We ran r2SCAN on crystalline Pd3Ru on a-HfO2, with 2 O/nm² at the interface (remark: a learned potential made the glass) and found that its work function Φ of the detached electrode is 5.765 eV and its work of separation W_sep without relaxation is 1.833 J/m².
When Ni3Al on amorphous Al2O3 is calculated with r2SCAN (remark: a learned potential made the glass), the work function Φ of the detached electrode is 4.383 eV and the work of separation W_sep without relaxation is 1.535 J/m².
We ran r2SCAN on crystalline WZrN2 on a-Al2O3, with 7 O/nm² at the interface (remark: a learned potential made the glass) and found that its work function Φ of the detached electrode is 4.917 eV.
When crystalline HfTiN2 on a-Al2O3 is calculated with r2SCAN (remark: a learned potential made the glass), the work function Φ of the detached electrode is 2.488 eV and the work of separation W_sep without relaxation is 1.774 J/m².
We ran r2SCAN on largely disordered ScZn on amorphous HfSiO4 with 4.5 O/nm² between them (remark: a learned potential made the glass) and found that its work function Φ of the detached electrode is 3.412 eV.
We ran r2SCAN on crystalline Ta3V on a-Al2O3, with 7 O/nm² at the interface (remark: a learned potential made the glass) and found that its work function Φ of the detached electrode is 4.669 eV and its work of separation W_sep without relaxation is 1.559 J/m².
We ran r2SCAN on crystalline Hf3MoC4 on a-HfSiO4, with 2 O/nm² at the interface (remark: a learned potential made the glass) and found that its work function Φ of the detached electrode is 5.206 eV and its work of separation W_sep without relaxation is 2.326 J/m².
We ran r2SCAN on crystalline Hf3NbN4 on a-Al2O3, with 2 O/nm² at the interface (remark: a learned potential made the glass) and found that its work function Φ of the detached electrode is 4.822 eV and its work of separation W_sep without relaxation is 3.847 J/m².
When InPb on amorphous ZrO2 is calculated with r2SCAN (remark: a learned potential made the glass), the work function Φ of the detached electrode is 3.841 eV and the work of separation W_sep without relaxation is 0.302 J/m².
We ran r2SCAN on IrRu on amorphous HfO2 (remark: a learned potential made the glass) and found that its work function Φ of the detached electrode is 4.673 eV and its work of separation W_sep without relaxation is 2.113 J/m².
We ran r2SCAN on crystalline Ta3TiC4 on a-ZrO2, with 4.5 O/nm² at the interface (remark: a learned potential made the glass) and found that its work function Φ of the detached electrode is 5.172 eV.
We ran r2SCAN on In3Be on a-ZrO2 (remark: a learned potential made the glass) and found that its work function Φ of the detached electrode is 4.046 eV and its work of separation W_sep without relaxation is 1.428 J/m².